Computed values

- gas-phase dissociative electron attachment e⁻ + In(tBu)2 → In(tBu)⁻ + tBu: ωB97M-V//ωB97X-D3(BJ) (remark: not checked against measurements) 0 K thermochemical limit for the reaction 0.45 eV